* orthorhombic lanthanum tantalate: DFT-HSE06 calculated least direct gap 5.03 eV, calculated band gap with spin-orbit coupling 4.89 eV, calculated least direct gap with spin-orbit coupling 4.97 eV
* Cs₂CoPt₂Se₄ in Fmmm: DFT-HSE06 calculated least direct gap 1.98 eV, calculated band gap with spin-orbit coupling 1.87 eV
* Gd3YFe4O12 in Pm: DFT-HSE06 calculated least direct gap 3.64 eV
* KGdP4O12 in P21: DFT-HSE06 calculated least direct gap 7.42 eV